NbNaO2(11-20) (P63/mmc, hexagonal), 7.4 Å film / PBE / electron affinity (EA): 2.6 eV
GeO2 (germanium oxide), (001)-oriented film, about 9 Å thick, with Te for the outermost O / PBE / vacuum work function: 5.7 eV
rock salt carborundum(001), 8.1 Å film / LDA / vacuum work function: 4.9 eV [expt.: SiC (phase not stated): work function = 3.5 eV (apparent (Richardson) work function, thermionic emission)]
SrFe2As2 (strontium iron arsenide) (I4/mmm, tetragonal), (101) facet, 7.5 Å film / PBE (remark: doubtful) / γ_surf: 1.2 J/m2
TiS2 (titanium(IV) sulfide) (I41/amd, tetragonal), Vac_Ti (q = 0), 24-atom cell, S-rich / LDA (remark: doubtful: it includes the strain energy of another functional's geometry) / formation energy E_f: 2.7 eV
NbTiN2 (P-6m2, hexagonal) / PBE / elastic stiffness constant C13: 138.2 GPa / elastic stiffness constant C33: 619.5 GPa / elastic stiffness constant C44: 111.3 GPa / Poisson's ratio from the Hill-averaged bulk and shear moduli: 0.269 / longitudinal sound velocity v_l (polycrystalline): 8.558 km/s / S-wave velocity of the polycrystalline material: 4.814 km/s
NbTa2CN2 (Amm2, orthorhombic), Zr_Ta, 25% Zr / PBEsol / lattice parameter a: 2.936 Å / cell length b: 9.243 Å / length of lattice vector c: 5.202 Å / average nearest-neighbor distance at the 6-coordinate dopant site: 2.236 Å / per-atom volume change ΔV/V_0: 2.593 %
W4S7Se (Cm, monoclinic) / PBE+D3(BJ) / lattice parameter a: 25.07 Å / cell length b: 3.169 Å / length of lattice vector c: 5.486 Å